Computed values

[HSE06 hybrid DFT] K4VCl6 [P4/mnc]: computed energy gap = 4.32 eV
[HSE06 hybrid DFT] AlInHgSe4 [I-4]: computed energy gap = 1.86 eV
[HSE06 hybrid DFT] Mo2AgK3O8 [P-3m1]: computed energy gap = 4.82 eV
[HSE06 hybrid DFT] CuSrSbSe3 [P21/m]: computed energy gap = 1.39 eV